Compound & Symmetry & System & Functional & Remark & Result \\
\hline
Au$_{4}$Ag & R-3m & - & r²SCAN & doubtful: it includes the strain energy of another functional's geometry & E$_{form}$ -0.03 eV/atom \\
CaO3 & Pmm2 & - & SevenNet-0 (machine-learned potential) & doubtful: it relaxed to a cell whose proportions differ from the given one's by over 8% & lowest optical phonon frequency at Γ (imaginary shown as negative) -682.2 cm⁻¹ \\
MnFe & Pm-3m & +3% uniaxial strain along [111] & WC & - & magnetization M 1.52 Bohr magnetons per atom \\
NaYZr$_{2}$O$_{6}$ & Cm & on the lattice of NaLaZr2O6 & PBE0 & - & calculated E$_{g}$ 5.57 eV \\